DFT results

We ran r²SCAN+rVV10 on AgAl$_5$Te$_2$Se$_6$ (P2, monoclinic) and found that its compression modulus is 42 GPa.
We ran r2SCAN on MoPt2-type WPt$_2$ and found that its volume is 15.2 Å^3/atom.
When RuPdBe2 (Pmma) is calculated with PBEsol, the calculated bandgap energy is 0.00 eV.
We ran r2SCAN on Hf$_2$Ti$_2$N$_3$ (R$\bar{3}$m, rhombohedral) and found that its compression modulus is 230 GPa.
We ran a search for surface states (r²SCAN) on CaMg$_2$AsP (P2/c, monoclinic) and found that its calculated combined extension of occupied and unoccupied surface states into the gap is 0.00 eV, its calculated band gap narrowing due to occupied surface states is 0.00 eV and its calculated extent of unoccupied surface states into the band gap is 0.00 eV.
We ran r2SCAN on ScIn3S6 (R3) and found that its magnetization M is 0.00 μ_B/atom.
We ran r²SCAN+rVV10 on SnTaS$_2$ (P6$_3$/mmc, hexagonal) and found that its heat of formation is -0.97 eV atom⁻¹.
When Na$_2$Ba$_7$Si$_2$S$_7$ (P2$_1$/m, monoclinic) is calculated with r²SCANh, the volume is 32.0 Å^3/atom.